Simulation summary

Task: estimate the r2SCAN result for a Janus monolayer of NbOClBr (NbOI2-type) with Cl facing up and Br facing down (nonpolar reference, fully relaxed) (remark: not checked against measurements).
Answer: E_tot − E_tot(polar) 24.81 meV per 8-atom cell

Task: estimate the RPBE on rescaled rev-vdW-DF2 geometries result for a single Pd-for-Ta substitution 3.7 Å deep in the N-terminated ε-TaN(10-11) slab (remark: the same calculation in rev-vdW-DF2 missed its lab check on pure metals; metastable, as a structure with a displaced host atom lies over 1 eV lower).
Answer: ΔE_sub (Pd from Pd(s), Ta to Ta(s)) 4.88 eV

Q: What does HSE06 on r²SCAN geometries give for one impact of a neutral 25 eV Ar atom on β-Si3N4(0001) with 6.0 OH and 6.0 NH per nm² (incident along the normal, on a line that passes 1.51 Å from H 1.1 Å above the top and 0.44 Å from H 0.5 Å above the top, slab at 0 K, at the moment of the greatest force on the projectile) (remark: not checked against measurements; one trajectory, not a mean)?
A: The system potential energy measured from that of the unperturbed target and the free projectile is 9.90 eV.

Task: estimate the r²SCAN+rVV10 result for the etch step (*O)3SiF + H2O(g) → (*O)2SiF(OH) + *OH (H2O breaking the Si-O back bond; biaxially strained by -4%) on (101) surface of α-cristobalite SiO2 with a single-silanol density of 4.9 nm⁻² (A_cell = 1.50 nm²) (remark: this method missed its lab check on barriers).
Answer: E_a (from the adsorbed state) 1.80 eV, E_TS (relative to separated reactants) 1.09 eV and reverse barrier height 1.46 eV

Task: estimate the harmonic transition-state theory on rev-vdW-DF2 result for the reaction CH3C(CH3)C(CH3)CH3* → CH3C(CH2)C(CH3)CH3* + H* on Al/Ru-terminated RuAl(110) (remark: this method missed its lab check on barriers).
Answer: log10(k_f/s⁻¹) at 200 °C 9.1, log10(k_f/s⁻¹) at 300 °C 9.7, log10(k_f/s⁻¹) at 400 °C 10.1, log10 of the reverse reaction rate per site in s⁻¹ at unit coverages and 300 °C 3.6 and log10 of the reaction probability per gas-surface collision at 300 °C 0.0

Q: What does HSE06 give for Y on Hf's site in HfO2 in Pca21 (charge +1, spin 1, about C1 symmetry, nucleus: O with 2 Hf at 2.11 to 2.14 Å, 1 O at 2.32 Å and 1 Y at 2.37 Å, 4.39 Å from the atom with the most spin) (remark: a lower, rearranged state exists; the defect's images may have set the spin's place; the electron may be partly the host's own)?
A: The isotropic ¹⁷O hyperfine constant A_iso is -26.9 MHz, the anisotropic ¹⁷O hyperfine coupling constant b (A∥ = a + 2b) is -45.6 MHz, the eQV_zz/h at the ¹⁷O nucleus is -9.68 MHz, the electric field gradient asymmetry parameter is 0.13, the atomic spin population (Voronoi partitioning) is 0.580 electrons and the s-orbital spin population in the atom's PAW sphere is 0.011 electrons.

Task: estimate the DD-PBE0 result for a single F-for-O substitution in amorphous-phase InGaZnO4 (threefold O site in the pristine host with Ga at 1.83 Å and Zn at 1.93 and 1.96 Å, E_F = E_C, ½F2 and ½O2 as references) (remark: a learned potential made the glass; not checked against measurements; one site in one model; includes a lasting rearrangement of the glass).
Answer: formation energy of the defect in the +1 charge state -1.02 eV

Q: What does r²SCAN-D4//rev-vdW-DF2 give for solid C7H20BNSi (SMILES [BH3-][N+]1([Si](C)(C)C)CCCC1) (crystal of discrete molecules packed in P21/c, 4 f.u. in the primitive cell) (remark: the same calculation in rev-vdW-DF2 missed its lab check on differences between like compounds)?
A: The static sublimation energy without vibrational contributions is 90.4 kJ mol⁻¹, the molar sublimation enthalpy Δ_subH_m(298 K) is 85.6 kJ mol⁻¹ and the static sublimation energy (D4 dispersion term only) is 48.9 kJ mol⁻¹.

Task: estimate the LAK with a full core hole on r²SCAN geometries result for an O atom (neighbours Zn at 1.95 Å (which has 4 O), Zn at 1.97 Å (4 O), In at 2.14 Å (5 O), In at 2.28 Å (4 O); 3.15 Å from the defect) at an O vacancy (charge 0; the missing O was bonded to 3 In and 1 Zn; nearest metals In at 2.0 Å, Zn at 2.4 Å, In at 2.5 Å, In at 2.5 Å and In at 3.0 Å) in amorphous In-Ga-Zn oxide (In:Ga:Zn = 1:3:6) (1 eV broadening, energy scale calibrated to ZnO's measured peak) (remark: not checked against measurements; a learned potential made the glass; it may ionize in a larger cell).
Answer: O K-edge XAS peak cross-section (1st of 3 peaks) 0.73 Mb, σ_peak (O K-edge, 2nd of 3 peaks) 0.90 Mb and photoabsorption cross-section σ at the 3rd of 3 O K-edge peaks 0.33 Mb

Q: What does transition-state theory on PBEsol with r²SCAN+rVV10's prefactor give for a single Au adatom on bare InP(110) (remark: the same calculation in r2SCAN+rVV10 missed its lab check on barriers; the program warned about an electronic state)?
A: The single-path hopping rate in the most favourable direction at 25 °C is 6.2e+10 s⁻¹.

Q: What does r²SCAN+rVV10 give for the band of the skeletal bend at CH bonded to two C and Ru (mixed with the skeletal bend at CH bonded to two C and two Ru; antisymmetric Ru-C stretch of CH bonded to two C and Ru; the 4th highest in wavenumber of 4 such; one mode per cell) at the reacting site after the step RuCp2 → C10H9Ru* + H* (RuCp2 dissociates at a C-H bond of a ring) on pristine Ru(0001) slab (1.0 nm² per periodic cell) (remark: not checked against measurements; the product may have lower forms)?
A: The out-of-plane IR intensity per cell is 0.0 km/mol.

Task: estimate the r²SCAN+rVV10 result for one Se atom on suspended monolayer hexagonal BN with a 21.8° tilt boundary composed of pentagon and heptagon rings that has B–B bonds (upper-side approach, landing configuration, relaxed defect asymmetric between its two faces) (remark: bonds of the sheet break open; the gap may be that of the cell's other boundary).
Answer: calculated E_gap(Γ) for a sheet supercell of 96 atoms 3.00 eV